When InO [I4/mmm] is calculated with r2SCAN, the mean Bader basin volume (In) is 21.2 Å³ and the mean Bader basin volume (O) is 14.9 Å³.
We ran r2SCAN on Sr<sub>3</sub>Ag<sub>2</sub>Sn<sub>7</sub> [P2/m] and found that its mean Bader basin volume (Sr) is 20.7 Å³, its mean Bader basin volume (Ag) is 25.2 Å³ and its mean Bader basin volume (Sn) is 32.5 Å³.
We ran r2SCAN+rVV10 on K<sub>3</sub>Y<sub>3</sub>ThTe<sub>8</sub> [R-3m] and found that its mean Bader basin volume (K) is 22.6 Å³, its mean Bader basin volume (Y) is 16.5 Å³, its mean Bader basin volume (Th) is 23.9 Å³ and its mean Bader basin volume (Te) is 51.5 Å³.
We ran r2SCAN+U on Cu2Mn3V(PO4)6 [P1] and found that its mean Bader basin volume (Cu) is 10.8 Å³, its mean Bader basin volume (Mn) is 7.5 Å³, its mean Bader basin volume (V) is 6.8 Å³, its mean Bader basin volume (P) is 2.8 Å³ and its mean Bader basin volume (O) is 14.8 Å³.
When CaCo<sub>6</sub>P<sub>4</sub> [P-6m2] is calculated with r2SCAN, the mean Bader basin volume (Ca) is 10.8 Å³, the mean Bader basin volume (Co) is 10.2 Å³ and the mean Bader basin volume (P) is 13.9 Å³.
We ran r2SCAN+rVV10 on C<sub>9</sub>H<sub>14</sub>Br<sub>2</sub>O<sub>2</sub> [P-1] and found that its mean Bader basin volume (C) is 7.6 Å³, its mean Bader basin volume (H) is 6.6 Å³, its mean Bader basin volume (O) is 13.5 Å³ and its mean Bader basin volume (Br) is 35.2 Å³.
We ran r2SCAN on BaRhGa4 [Pmma] and found that its mean Bader basin volume (Ba) is 27.4 Å³, its mean Bader basin volume (Rh) is 20.7 Å³ and its mean Bader basin volume (Ga) is 19.7 Å³.
We ran r2SCAN on Ni<sub>3</sub>CrSe<sub>2</sub>S<sub>2</sub> [Cmm2] and found that its mean Bader basin volume (Ni) is 13.0 Å³, its mean Bader basin volume (Cr) is 9.7 Å³, its mean Bader basin volume (Se) is 26.3 Å³ and its mean Bader basin volume (S) is 23.1 Å³.
When BaPd<sub>2</sub>SnAs [I4/mmm] is calculated with r2SCAN, the mean Bader basin volume (Ba) is 25.0 Å³, the mean Bader basin volume (Pd) is 21.7 Å³, the mean Bader basin volume (Sn) is 23.2 Å³ and the mean Bader basin volume (As) is 21.3 Å³.
When BaC<sub>2</sub> [C2/c] is calculated with r2SCAN, the mean Bader basin volume (Ba) is 27.6 Å³ and the mean Bader basin volume (C) is 21.2 Å³.
When Ba<sub>6</sub>Mg<sub>7</sub>H<sub>26</sub> [Immm] is calculated with r2SCAN, the mean Bader basin volume (Ba) is 25.9 Å³, the mean Bader basin volume (Mg) is 5.9 Å³ and the mean Bader basin volume (H) is 12.2 Å³.
We ran r2SCAN on YScZn<sub>2</sub> [P4/mmm] and found that its mean Bader basin volume (Y) is 16.6 Å³, its mean Bader basin volume (Sc) is 13.3 Å³ and its mean Bader basin volume (Zn) is 26.3 Å³.
We ran r2SCAN on Mg2Rh5GaSi2 [P4/mbm] and found that its mean Bader basin volume (Mg) is 5.7 Å³, its mean Bader basin volume (Rh) is 20.3 Å³, its mean Bader basin volume (Ga) is 12.5 Å³ and its mean Bader basin volume (Si) is 10.0 Å³.
We ran r2SCAN on Mo<sub>2</sub>Cr<sub>4</sub>Al<sub>3</sub>C<sub>3</sub> [C2/c] and found that its mean Bader basin volume (Mo) is 15.7 Å³, its mean Bader basin volume (Cr) is 11.1 Å³, its mean Bader basin volume (Al) is 12.7 Å³ and its mean Bader basin volume (C) is 9.4 Å³.
We ran r2SCAN+U+rVV10 on Tl2AgCrBr6 [P21/c] and found that its mean Bader basin volume (Tl) is 30.7 Å³, its mean Bader basin volume (Ag) is 18.9 Å³, its mean Bader basin volume (Cr) is 10.3 Å³ and its mean Bader basin volume (Br) is 32.1 Å³.
We ran r2SCAN on Ba<sub>2</sub>AuO<sub>3</sub> [Cmcm] and found that its mean Bader basin volume (Ba) is 23.9 Å³, its mean Bader basin volume (Au) is 19.9 Å³ and its mean Bader basin volume (O) is 14.4 Å³.